Task: estimate the PBEsol on rescaled r²SCAN geometries result for the Cl-P pair (Cl on Cu's site and P on Cu's site) in Cu in Fm-3m (108-site supercell) (remark: the same calculation in r2SCAN missed its lab check on indium's pairs in Cu and Ag; the two sharing one site, which wasn't tried, may be lower).
Answer: maximum binding energy among the configurations examined (attraction positive) 0.162 eV